Ca2GaSbP (P21/m) by r²SCAN+rVV10 => antimony 5p band centre (filled states only, Fermi level at zero) -2.65 eV, number of 3p electrons per phosphorus atom in filled states 4.6, phosphorus 3p band centre (filled states only, Fermi level at zero) -2.61 eV
Re2PuSiC (Cmcm, orthorhombic) by r²SCAN => silicon 3p band centre (filled states only, Fermi level at zero) -4.23 eV, number of 2p electrons per carbon atom in filled states 3.1, carbon 2p band centre (filled states only, Fermi level at zero) -4.05 eV
ScGeTe3 (P21/m, monoclinic) by r²SCAN+rVV10 => tellurium 5s band centre (filled states only, Fermi level at zero) -10.76 eV, number of 5p electrons per tellurium atom in filled states 4.4, tellurium 5p band centre (filled states only, Fermi level at zero) -2.22 eV
Y6SbP2Se3 (C2/m, monoclinic) by r²SCAN => phosphorus 3p band centre (filled states only, Fermi level at zero) -3.44 eV, number of 4p electrons per selenium atom in filled states 4.7, selenium 4p band centre (filled states only, Fermi level at zero) -4.71 eV
Sn6Te5S (C2/m, monoclinic) by r²SCAN+rVV10 => tellurium 5p band centre (filled states only, Fermi level at zero) -3.42 eV, number of 3p electrons per sulfur atom in filled states 4.6, sulfur 3p band centre (filled states only, Fermi level at zero) -3.82 eV
NiYTe2 (P2/m, monoclinic) by r²SCAN+rVV10 => tellurium 5p band centre (filled states only, Fermi level at zero) -3.24 eV
ScBiS2 (C2/c, monoclinic) by r²SCAN+rVV10 => sulfur 3p band centre (filled states only, Fermi level at zero) -3.30 eV
Hf4SiC2As (P-6m2, hexagonal) by r²SCAN => arsenic 4s band centre (filled states only, Fermi level at zero) -11.35 eV, number of 4p electrons per arsenic atom in filled states 3.7, arsenic 4p band centre (filled states only, Fermi level at zero) -3.30 eV
Bi4In2Sr3 (Pnnm, orthorhombic) by r²SCAN+rVV10 => bismuth 6p band centre (filled states only, Fermi level at zero) -1.96 eV
Ag4Ge2Te5 (R-3m, rhombohedral) by r²SCAN+rVV10 => tellurium 5s band centre (filled states only, Fermi level at zero) -11.37 eV, number of 5p electrons per tellurium atom in filled states 4.4, tellurium 5p band centre (filled states only, Fermi level at zero) -2.79 eV
Ni2AcLaSb2 (P-3m1, trigonal) by r²SCAN => actinium 5f band centre (filled states only, Fermi level at zero) -2.81 eV, number of 3d electrons per nickel atom in filled states 9.0, nickel 3d band centre (filled states only, Fermi level at zero) -1.49 eV, number of 5s electrons per antimony atom in filled states 1.4, antimony 5s band centre (filled states only, Fermi level at zero) -9.75 eV, number of 5p electrons per antimony atom in filled states 3.7
CuMgSi2As4 (I-4, tetragonal) by r²SCAN => arsenic 4p band centre (filled states only, Fermi level at zero) -2.80 eV